Q: What does PET-MAD-S 1.6+D3(BJ) (machine-learned potential) give for the Ga3As2Sb(11-20) surface in No. 156 (film 4.2 angstroms in thickness)?
A: The surface energy is 0.6 J/m2.

Q: What does RPBE give for a neutral Si-on-Sn antisite in SnSi5 in No. 119 (30-atom simulation cell)?
A: The theoretical widest gap near the Fermi level is 0.479 eV and the theoretical gap between filled and empty levels is 0.479 eV.

Q: What does LDA give for a neutral N vacancy (site 6 of 6) in GaAlB4N6 in Cm (36-atom cell) (remark: doubtful)?
A: The net spin moment of the cell is 0.332 μB and the largest spin moment on one atom is 0.052 μB.

Task: estimate the HSE06 result for the (11-20) surface of CdHgTe2 in P3m1 (11.7 Å film).
Answer: theoretical smallest direct gap 1.508 eV

Task: estimate the r²SCAN+D3(BJ) result for a substitutional Bi impurity at the S site in ordered HfS0.5Se1.5 in No. 156 (1 out of 4).
Answer: substitution energy 3.7 eV

Q: What does PET-OMat-S (machine-learned potential) give for Ga3P2As in No. 156?
A: The volume is 22 Å³/atom.

Q: What does PBEsol give for the ilmenite-type KSbO3(11-20) surface (film 8.1 angstroms in thickness)?
A: The surface energy is 0.7 J/m2.

Q: What does HSE06@PBE give for the neutral N vacancy (next to 2 Ge and 1 Si) in GeSiN2O in No. 8 (30-atom simulation cell)?
A: The theoretical widest gap near the Fermi level is 1.867 eV, the theoretical gap between filled and empty levels is 1.086 eV, the net spin moment of the cell is 1 μB and the largest spin moment on one atom is 0.120 μB.

Task: estimate the LDA result for HfMn3Fe3Ge6 in No. 3.
Answer: theoretical band gap 0.0 eV

Task: estimate the SevenNet-l3i5 (machine-learned potential) result for Au5InSn6 in No. 12.
Answer: bulk modulus 60 GPa

Q: What does PBE give for γ-TiCu in P4/nmm?
A: The density of states at the Fermi level is 0.606 states/eV per atom and the mean Fermi velocity is 3.772 10⁵ m/s.

Task: estimate the PBE result for a substitutional Ta impurity at the Mo site in a sheet of SnMoS4 (16.7% Ta-doped).
Answer: density of states within about 0.4 eV of the Fermi level 0.363 states/eV per atom